PtPdSi2 (P21) by r²SCAN => mean distance from the Pt site to its 13 nearest neighbours 2.896 Å